Computed values

## Ca₄Fe₄P₄CN₃ (I4mm, tetragonal)
HSE results
calculated band gap: 0.00 eV

## Hf₆InN (R-3, rhombohedral), (11-20) face, d_slab = 4.2 Å
r²SCAN results
calculated band gap: 0.00 eV